Computed values

crystal  space group  case  functional  remark  work function [eV]  experiment
Ag  Fm-3m  (001) surface, 6.2 Å film  revPBE  -  4.11  work function = 4.64 eV (fcc, single crystal, (001) face)
D0a Ni3Ta(001)  -  4.5 Å thick  PBEsol  -  4.45  -
1T'-TaTe2  C2/m  (010) surface, 3.6 Å film  PBE  doubtful  4.61  -
fluorite-type CoSi2(111)  Fm-3m, #225  12.3 Å thick  PBEsol  -  5.08  CoSi2 (Fm-3m): work function = 4.4 eV (approximate mid-value of reported values)
NiAs  -  (11-20) film, about 7 Å thick  PBEsol  -  4.99  -
hcp Y(10-11)  P6_3/mmc, #194  5.4 Å thick  vdW-DF-C09  -  2.45  Y (hcp, P63/mmc): work function = 3.1 eV (polycrystal)
MgAgAs-type AuPbY(110)  -  14.3 Å thick  revPBE  -  3.64  -
CCr3N3Ta(11-20)  P3m1, #156  5.5 Å thick  PBE  doubtful  3.94  -
C3Ge2Si5(100)  C2, #5  3.8 Å thick  r²SCAN  -  5.04  -
NiSi  -  (010) film, about 10 Å thick, with Pt for the outermost Ni  AM05  -  4.92  -
ordered Zr0.5Ti0.5WN(010)  Amm2, #38  3.5 Å thick  r²SCAN  -  4.48  -
MnNaP(100)  P4/nmm, #129  5.6 Å thick  PBEsol  -  3.20  -